First-principles data

Fe<sub>2</sub>PtNi (space group No. 47), (110) surface, 8.5-Å-thick slab; EAM (force field); E<sub>surf</sub> 2.13 J/m^2
Bi<sub>4</sub>Sb<sub>2</sub>Te<sub>9</sub> (space group No. 12), isolated sheet, 2-layer slab; r2SCAN+D3(BJ); EA 4.34 eV
B<sub>2</sub>CSe (space group No. 160), P<sub>Se</sub> center, 1 of 7 replaced; r²SCAN (remark: doubtful: the moment doesn't fit the electron count, so bands are partly filled on this k-mesh); total magnetization of the cell 0.555 Bohr magnetons; highest spin moment of any atom 0.037 Bohr magnetons
HfFeGe (space group No. 189), (10-10) surface, 5.6-Å-thick slab; DFT-LDA; D(E) averaged from about 0.2 eV below to about 0.2 eV above E<sub>F</sub> 0.838 states/eV per atom; spin polarization near the Fermi level -42.99 %
Mo2SeTe3 (space group P3m1), Sb substituting for Te (site 3 of 3), 1 in 12; GGA-PBEsol (remark: doubtful: it includes the strain energy of another functional's geometry); substitution energy E<sub>sub</sub> 1.05 eV
InBP<sub>2</sub> (space group No. 160), (11-20) surface, 7.3-Å-thick slab; GGA-PBEsol; ionization potential 5.02 eV
Ni<sub>2</sub>CdO<sub>4</sub> (space group No. 88); PBEsol+U; net magnetic moment μ 0.29 Bohr magnetons per atom
Ta<sub>2</sub>O<sub>5</sub> (tantalum(V) oxide) (space group No. 12), neutral V<sub>O</sub> center (site 3 of 3), supercell of 28 atoms; GGA-PBE; mean radial shift ⟨Δr⟩ of the defect's first neighbours (negative if inward) 0.062 Å; greatest distance moved by any host atom 0.247 Å